According to r²SCAN, LuRu [Pm-3m] has a shortest Lu–Ru bond length of 2.87 Å.
At the r²SCAN level, Ag3As2InO8 [C2/m] shows a bandgap (r2SCAN, SOC not included) of 0.84 eV.
At the r2SCAN+rVV10 level, Ba2SrLaS4 [P2/m] shows an unscreened plasma energy of the conduction electrons of 3.14 eV, an unscreened plasma energy (minimum over polarisation directions) of 2.96 eV, an energy of the lowest plasmon mode of 1.39 eV, a threshold photon energy ħω_ib for interband absorption of 0.69 eV, a spectral width of the transmission window above the plasmon of 2.11 eV and a solar-weighted absorptance of an optically thick sample of 71 %.
According to HSE, CrMo2O8Tl [Pnma] has a magnitude of the largest Cr magnetic moment within atomic spheres of 2.40 μB.
At the r²SCAN level, SrSbF7 [P-1] shows a stiffness matrix element C44 of 24.8 GPa, a stiffness matrix element C55 of 9.5 GPa, a stiffness matrix element C66 of 13.8 GPa, a stiffness matrix element C14 of 2.9 GPa, a stiffness matrix element C15 of 2.6 GPa and a stiffness matrix element C16 of 3.0 GPa.
According to r²SCAN, Ge2La5Ni [Pbam] has a volume of 29 Å3/atom.
According to r2SCAN+rVV10, C15H12F2N4O [P-1] has a volume of 10 Å3/atom.
According to r²SCAN, ZrTi3In3 [P63/m] has a magnetisation μ_0M of 0.028 T and a degree of spin polarisation at the Fermi energy of -12 %.
According to r²SCAN, Sc2ZrRh4Zn [R-3m] has an average QTAIM atomic volume of Sc of 9.8 Å³, an average QTAIM atomic volume of Zr of 12.6 Å³, an average QTAIM atomic volume of Rh of 20.6 Å³ and an average QTAIM atomic volume of Zn of 13.1 Å³.
At the r2SCAN+rVV10 shifted to the HSE06 gap level, C18H20CuN2O4 [P-1] shows a refractive index at 589 nm for light polarized at 32° to b of 1.54, a 589 nm refractive index for polarization 39° off the c-axis of 1.88 and an index of refraction at 589 nm along a principal axis tilted 41° from a of 2.11.
According to r²SCAN, HfNiSi [Pnma] has a C_abs/V of a small sphere in water (400–700 nm) of 13 μm²/μm³ and a C_abs/V of a small sphere in water (700–1350 nm) of 3.8 μm²/μm³.
According to HSE, Ba2ZnS2F2 [P-4m2] has a theoretical smallest direct band-gap energy E_g,dir of 3.30 eV and a theoretical SOC-corrected band gap of 3.27 eV.
At the r²SCAN level, MgHfCo2 [P4/mmm] shows a volume of 15 Å3/atom.
According to r²SCAN, Ga2Ni2Pd [P4/mbm] has an interband ε_2 at 0.5 eV of 43, an interband ε_2 at 0.75 eV of 38, an interband ε_2 at 1 eV of 36, an interband ε_2 at 1.25 eV of 29, an interband ε_2 at 1.5 eV of 19 and an interband ε_2 at 2 eV of 12.
At the r²SCAN level, IrNi3Rh [P-1] shows a magnetisation μ_0M of 0.71 T and a degree of spin polarisation at the Fermi energy of -44 %.
According to r²SCAN, CMn4 [Pm-3m] has a ΔE_f of -0.1 eV per atom.